MgBiSbF12 in P1 (-1.5% biaxial strain in the (001) plane) was studied in r²SCAN+D3(BJ), where its lowest Γ-point phonon frequency excluding acoustic modes (imaginary reported as negative) equals 73.94 cm⁻¹.